With r²SCAN+D4, we obtain for V(As)⁰ (site 4 of 4) in AlGa2BAs4 [Cm, #8] (periodic cell with 48 atoms) a calculated E_LUMO − E_HOMO of 0.000 eV.